Formula & Functional & Remark & Electronic reaction energy [eV] & Reaction free energy with each gas at 1 bar (200 °C) [eV] & Reaction free energy with each gas at 1 bar (300 °C) [eV] & Reaction free energy with each gas at 1 bar (400 °C) [eV] \\
\hline
reaction Pt(MeCp)(CH3)3(g) + (CH3)3CNH2(g) → Pt(s) + CH3C(CH2)NH2(g) + 5 C2H4(g) & RPBE//rev-vdW-DF2 & this method missed its lab check, putting depositions too far uphill & 1.71 & -1.55 & -2.16 & -2.77 \\